Computed values

Calculations on K5AgS3 (P-62m) (+1.5% biaxial strain in the (0001) plane) with MACE-MPA-0 (machine-learned potential) yield a V/N of 34 Å3/atom.